* single Cu adatom on a 3% biaxially compressed Cu(100) surface: r2SCAN+rVV10 shortest distance to an Cu atom at the transition state of the lowest-barrier hop 2.29 Å, vertical distance above the clean surface's outermost atom at the saddle of the minimum-barrier hop 1.86 Å, Bader charge in the transition state (TS) of the easiest hop 0.02 e, absolute Hirshfeld spin moment of the adatom at the saddle point of the easiest hop 0.00 μB